DFT results

interstitial N near the interface of SiO2 on Si3N4 (1.2 Å into the amorphous SiO2 from interface 1, bonded to 1 N at charge +3, bonded to 3 Si at charge -3, Fermi level at the VBM of amorphous Si3N4, against N2 molecules) was studied in DFT-r2SCAN (remark: one site in one model; includes a wider rearrangement of the stack; the defect moves or rebonds away from this site; not converged with the cell's size; not checked against measurements), where its formation energy for a defect charge of -3 equals 7.54 eV.

An O atom (bonded to 3 Al at 1.73 to 2.15 Å; 4.5 Å from the defect's centre; 3.4 Å into the amorphous Al2O3 from the interface) at an O vacancy (charge 0; 2.6 Å into the amorphous Al2O3 from the interface) in a stack of Al2O3 (amorphous) on Ga2O3(-201) (β phase) was studied in PBEsol ΔSCF on HSE06 geometries (remark: atoms' shifts narrowly missed their lab check; one small model of the interface; the glass has partly ordered), where its defect-induced shift in the O 1s binding energy of the same atom equals -0.04 eV, its O 1s ΔBE, initial-state part (with defect minus without, same atom) equals -0.04 eV and its final-state contribution to the O 1s core-level shift relative to the same atom without the defect equals 0.00 eV.

Within r2SCAN ΔSCF on r2SCAN+rVV10 geometries, a C atom (bonded to 3 H and Si; one of 2 alike) of intact adsorbed SiMe2Cl2 on amorphous HfO2 with a surface OH density of 6.7 nm⁻² (surface coverage 0.84 nm⁻²) (remark: not checked against measurements; one small patch, and a learned potential made the glass; at best metastable, as a reacted form is lower; a bond of the surface opens) is found to have a core-level C 1s binding-energy shift (relative to C bonded to 3 H and Si in gaseous SiMe2Cl2) of -1.58 eV, an initial-state part of the C 1s shift (relative to C bonded to 3 H and Si in gaseous SiMe2Cl2) of -0.50 eV and a final-state (screening) part of the C 1s shift (relative to C bonded to 3 H and Si in gaseous SiMe2Cl2) of -1.08 eV.

Within HSE06 on r2SCAN geometries, an O atom (bonded to 3 In and 1 Zn; 2.91 Å from the defect) at an O vacancy holding one H (charge +1; as H on metal; the missing O was bonded to 3 In; nearest metals In at 1.9 Å, In at 2.0 Å, In at 2.1 Å, Zn at 3.5 Å and In at 3.5 Å) in a-InZnO (In:Zn = 5:1) (remark: such values missed their lab check; a learned potential made the glass; the sign means little, as η is near 1) is found to have an oxygen-17 quadrupolar coupling C_Q of 1.84 MHz.